| Compound | Space group | System | Theory | PKA kinetic energy at t = 2.29 fs [eV] | PKA kinetic energy at t = 3.83 fs [eV] | PKA kinetic energy at t = 5.39 fs [eV] | PKA kinetic energy at t = 7.88 fs [eV] | PKA kinetic energy at t = 11.59 fs [eV] | PKA kinetic energy at t = 17.26 fs [eV] |
|---|---|---|---|---|---|---|---|---|---|
| AlN | P63mc | recoiling N atom, wurtzite structure, bonded to 4 Al, 192-atom cell at 0 K, kicked about 3° off [10-10], 59° from pointing at a bonded neighbour, on a line that passes 0.5 Å from the Al atom 3.6 Å ahead, one trajectory after a recoil of 15.7 eV | r2SCAN molecular dynamics | 14.72 | 13.39 | 11.87 | 9.62 | 6.48 | 2.97 |